Computed values

According to HSE06+D3(BJ)//r2SCAN+rVV10, Pd_4/CH3–Si(111) (one CH3 on each top-layer Si atom) (lowest form found, unreacted with the surface) (remark: the same calculation in r2SCAN+rVV10 missed its lab check; may include a change of the surface itself; an atom lies within the surface; includes the cost of raising sunken adatoms to the surface; a much lower form may have been missed; rests on an intact structure that is metastable against reacting with the surface) has a binding energy per atom against isolated adatoms (positive if bound) of -1.49 eV.

At the r2SCAN+rVV10 level, W_2 on clean Ti-terminated TiN(111) (lowest form found, unreacted with the surface) (remark: this method missed its lab check; the program warned about an electronic state; the slab's magnetism may be an artefact) shows a binding energy per atom against isolated adatoms (positive if bound) of 0.81 eV, an energy to detach one atom as an isolated adatom of 1.63 eV, an energy per atom relative to the bulk metal of 2.13 eV and a binding energy per atom against free atoms (positive if bound) of 6.22 eV.

According to GGA-PBEsol, In_4/α-cristobalite SiO2(101), F coverage 4.9 per nm² (lowest form found, unreacted with the surface) (remark: the same calculation in r2SCAN+rVV10 missed its lab check) has a binding energy per atom against isolated adatoms (positive if bound) of 1.26 eV, a binding energy per atom against free atoms (positive if bound) of 1.42 eV and an energy to split into adsorbed clusters of 2 and 2 atoms of 2.43 eV.